Calculated properties

amorphous InGaZnO4 with a low mass density of 5.53 g cm⁻³, In atom (bonded to 5 O; 3.92 Å from the defect) at an O vacancy (charge 0; the missing O was bonded to 1 In, 1 Ga and 1 Zn; nearest metals Zn at 1.4 Å, Ga at 1.7 Å, In at 1.9 Å, Zn at 2.8 Å and Zn at 3.4 Å) | DFT (r2SCAN) (remark: not checked against measurements; a learned potential made the glass; with the core hole its sign may differ) | initial-state In 1s binding-energy shift (relative to its element's mean in the defect-free film): -0.41 eV | initial-state In 1s binding-energy shift (relative to the same atom without the defect): 0.02 eV